DFT results

| Crystal | Space group | Case | Method | Remark | Result |
|---|---|---|---|---|---|
| SnSe | - | sheet | HSE03 | - | theoretical smallest direct gap 1.003 eV |
| PbSiO3 (lead metasilicate) | Pm-3m | - | DFT-PBE | - | theoretical smallest direct gap 3.278 eV |
| Cr3Pb | Pm-3n | - | DFT-PBE | doubtful | density of states within about 0.2 eV of the Fermi level 1.059 states/eV per atom |
| tetragonal PTO | P4mm | biaxially strained by -3.6% in the (001) plane | GW (G₀W₀@PBE) | - | theoretical smallest direct gap 4.265 eV |
| Ge2S2TeSe | - | freestanding sheet, biaxial in-plane strain ε = -0.8% | MACE-MPA-0 (machine-learned potential) | - | energy relative to the unstrained cell 1.455 meV/atom; mean in-plane stress, positive in tension -0.805 N/m |
| AlIn3P4 | P-43m | - | DFT-PBEsol | - | hole mass (harmonic mean over directions) 0.222 m_e |
| Ca2In2O5 | I4/mmm | - | DFT-PBEsol | - | theoretical band gap 0.00 eV |
| LiPbLaHf3O9 | P3m1 | - | MACE-MPA-0 (machine-learned potential) | without LO-TO splitting | highest zone-center phonon frequency 795 cm-1 |
| Fe4Co | Fmmm | biaxially strained by +1% in the (001) plane | DFT-PBEsol | - | net magnetic moment 2.28 μB/atom |
| KNaNiF4 | Fmm2 | - | DFT-PBE | - | largest spin moment on one atom 1.584 μB |
| HfGeO4 (hafnium germanate) | C2/m | - | DFT-r2SCAN | without LO-TO splitting | highest zone-center phonon frequency 936 cm-1 |
| In6GeS | P-6m2 | - | SCAN | doubtful: it includes the strain energy of another functional's geometry | formation energy -0.01 eV/atom |
| LaLuAl2O6 | I-42m | biaxially strained by +2.4% in the (100) plane | DFT-PBEsol | - | lattice constant c 7.697 Å; density 7.227 g/cm³; mean distance to the nearest neighbour 2.005 Å; shortest distance from O to its first shell of neighbours 1.898 Å; longest distance from O to its first shell of neighbours 1.928 Å; strain normal to the (100) plane -1.568 % |
| Co20Al3B6 | Fm-3m | - | DFT-PBE | - | formation energy -0.29 eV/atom |
| GeGaSbS4 | I-4m2 | - | PET-MAD-S 1.6 (machine-learned potential) | - | volume 21.3 Å³/atom |
| Mo4Se5Te3 | Pm | biaxially strained by -0.5% in the (001) plane | r2SCAN+D3(BJ)-ATM | - | energy relative to the unstrained cell 0.680 meV/atom; mean in-plane stress, positive in tension -0.963 GPa |
| GaAlSb2 | Ima2 | - | DFT (LDA) | - | mean electron effective mass 0.04 m_e |
| LuSi2NbO8 | I-4m2 | - | SevenNet-l3i5+D3(BJ) (machine-learned potential) | - | lowest optical phonon at the zone centre (negative if imaginary) 107.2 cm⁻¹ |
| MoPtSe2Te2 | - | freestanding sheet, same cell size and shape as ZrPtSe2Te2 | DFT-r2SCAN | doubtful | work function 4.88 eV |
| SnGeSi2O8 | C2 | biaxially strained by -3% in the (001) plane | PET-MAD-S 1.6 (machine-learned potential) | - | volume 14.4 Å³/atom |
| MgCd4ZnTe6 | Cm | (001) plane strained biaxially by +1%, remaining dimensions unchanged | DFT-PBE | - | mean electron effective mass 0.07 m_e |
| K3NbO8 | I-42m | biaxially strained by -1% in the (110) plane | DFT-PBEsol | - | strain normal to the (110) plane 0.847 % |
| SnGe3Te4 | R-3m | biaxially strained by +2.4% in the (10-10) plane | DFT-PBEsol | - | energy relative to the unstrained cell 9.475 meV/atom; mean in-plane stress, positive in tension 2.301 GPa |
| InGa3O6 | R3 | biaxially strained by +1% in the (0001) plane | GFN1-xTB (tight binding) | - | energy relative to the unstrained cell 1.821 meV/atom; mean in-plane stress, positive in tension 2.580 GPa |